DFT results

At the r2SCAN on r2SCAN+rVV10 geometries level, a surface Zr atom (bonded to 7 O, and to O of the adsorbate; 1.9 Å below the adsorbate-free surface's top heavy atom) beside reacted H2O2 (split into HO2 (on Zr) and H (on O)) on surface-hydroxylated m-ZrO2(-111) (4.5 OH_br/nm²) (at a coverage of 0.75/nm²) (remark: other products may be lower) shows a Bader effective charge of zirconium in the ground state of 2.67 e and a Bader charge of Zr with the core hole (hole charge included) of 2.71 e.